Simulation summary

Q: What does HISS give for a substitutional Lu impurity at the Ba site (Lu(Ba)) in tetragonal barium tungstate (1 in 4) (remark: doubtful)?
A: The net magnetic moment of the simulation cell (spin only) is 1 μ_B.